According to r2SCANh, Na2ZnSn2S6 (Fdd2) has an enthalpy of formation of -0.87 eV/atom.
At the BLYP level, fluorite-type SrCl2 (Fm-3m) shows an enthalpy of formation of -2.62 eV/atom. Measurements on it find a formation enthalpy of -198.1 kcal/mol (single crystal, 298 K).
According to revTPSS, orthorhombic BiTaO4 has an enthalpy of formation of -2.22 eV/atom.
At the BEEF-vdW level, A15 Nb3Ir shows an enthalpy of formation of -0.42 eV/atom.